DFT results

[PBE+D3(BJ)] trigonal platinum ditelluride (space group P-3m1): electronic DOS in a window of about ±0.2 eV centered on the Fermi energy = 0.417 states/eV per atom, GH = 43.12 GPa, modulus of elasticity (Hill average) = 108.5 GPa, C11 = 167.9 GPa, C12 = 54.53 GPa, C13 = 47.76 GPa
[PBE] rhombohedral TiTaC2 (space group R-3m): electronic DOS in a window of about ±0.2 eV centered on the Fermi energy = 0.283 states/eV per atom
[PBEsol] CGeSi4 (space group Imm2): electronic DOS in a window of about ±0.2 eV centered on the Fermi energy = 0.077 states/eV per atom
[PBE] tetragonal tungsten hemiboride (space group I4/mcm), -2% (001) biaxial strain: electronic DOS in a window of about ±0.2 eV centered on the Fermi energy = 0.545 states/eV per atom, strain energy Es = 16.96 meV/atom, half-trace of the in-plane stress tensor (compression negative) = -11.15 GPa
[PBEsol] RhCuAl4 (space group P4/mmm), at 2.5 GPa: electronic DOS in a window of about ±0.2 eV centered on the Fermi energy = 0.461 states/eV per atom
[PBE] B20 nickel monosilicide (space group P213): electronic DOS in a window of about ±0.2 eV centered on the Fermi energy = 0.338 states/eV per atom
[PBEsol] hexagonal molybdenum monophosphide (space group P63/mmc): electronic DOS in a window of about ±0.2 eV centered on the Fermi energy = 0.426 states/eV per atom, average vF = 6.028 10⁵ m/s
[WC] VAs (space group P63/mmc): electronic DOS in a window of about ±0.2 eV centered on the Fermi energy = 0.730 states/eV per atom